{"formula": "MoOCl4 adsorbed on bare Co(0001)", "case": "coverage 1.19 per nm², intact", "xc": "rev-vdW-DF2", "remark": "at best metastable, as a reacted form is lower in r2SCAN+rVV10", "shortest adsorbate–surface Mo–Co distance [Å]": 2.35}